transition-state theory on PBEsol with r2SCAN+rVV10's prefactor predicts that a single Cu adatom on a pseudomorphic Zn monolayer on Cu(100) (remark: not checked against measurements; the added element's arrangement is assumed; the prefactor is assumed, and may be tenfold off) has a surface exchange rate per path for the adatom at 25 °C of 2.1e+08 s⁻¹, a surface exchange rate per path for the adatom at 100 °C of 1.5e+09 s⁻¹, a surface exchange rate per path for the adatom at 250 °C of 1.4e+10 s⁻¹ and a surface exchange rate per path for the adatom at 400 °C of 4.7e+10 s⁻¹.